DFT results

Ti4AuZn [P4/mmm] / r2SCAN+SOC (remark: doubtful: it includes the strain energy of another functional's geometry) / formation energy from the elements -0.30 eV per atom
ZnCd3Ge2Pb2As8 [#5] / HSE06 hybrid DFT (remark: doubtful: it includes the strain energy of another functional's geometry) / formation energy from the elements -0.09 eV per atom
Sn2GeN4 [#74] / DFT-LDA (remark: doubtful: it includes the strain energy of another functional's geometry) / formation energy from the elements -0.14 eV per atom
Ra2SrPtO6 [#225] / r2SCAN meta-GGA / formation energy from the elements -2.04 eV per atom
CuInSn [#129] / HSE06 hybrid DFT (remark: doubtful: it includes the strain energy of another functional's geometry) / formation energy from the elements -0.01 eV per atom
MnNiCu2 [#119] / GGA-PBEsol / formation energy from the elements 0.03 eV per atom
K2CrOF5 [#63] / r2SCAN meta-GGA / formation energy from the elements -2.80 eV per atom
Ag7Cu [#123] / vdW-DF3-opt2 (remark: doubtful: it includes the strain energy of another functional's geometry) / formation energy from the elements 0.03 eV per atom